Computed values

With DFT-PBEsol, we obtain for tetragonal ordered ScRu$_{2}$Ga$_{0.5}$In$_{0.5}$ [P4/mmm] a mean atomic volume of 15.3 Å³ per atom.

With DFT-r2SCAN, we obtain for monoclinic InGa$_{2}$AlP$_{3}$N [Cm] a mean atomic volume of 18.8 Å³ per atom.

With DFT-PBEsol, we obtain for rhombohedral ZnAlAsS [R3m] a mean atomic volume of 21.1 Å³ per atom.

Calculations on orthorhombic Hf$_{2}$CuNi$_{5}$ [Pmm2] with PET-OMat-S (machine-learned potential) yield a mean atomic volume of 13.1 Å³ per atom.

With DFT-r2SCAN, we obtain for Nb3Ag2 [I4/mmm] a mean atomic volume of 17.7 Å³ per atom.

With DFT-r2SCAN, we obtain for orthorhombic In$_{2}$BiS [Fddd] a mean atomic volume of 26.7 Å³ per atom.

Calculations on orthorhombic ZrInSb$_{2}$ [Amm2] with DFT-PBEsol yield a mean atomic volume of 24.2 Å³ per atom.

Calculations on CsRbF4 [Cmmm] with DFT-r2SCAN yield a mean atomic volume of 20.0 Å³ per atom.

With DFT-PBEsol, we obtain for MgLa2Pt2Al3 [Cm] a mean atomic volume of 20.9 Å³ per atom.

Calculations on monoclinic Y$_{3}$PSb$_{2}$ [C2/m] with DFT-r2SCAN yield a mean atomic volume of 27.4 Å³ per atom.

Calculations on GaAlSTeSe [P1] with DFT-PBEsol yield a mean atomic volume of 25.9 Å³ per atom.

Calculations on monoclinic Hf$_{2}$CoNiSi$_{2}$Ge$_{2}$ [Pm] with DFT-PBEsol yield a mean atomic volume of 14.5 Å³ per atom.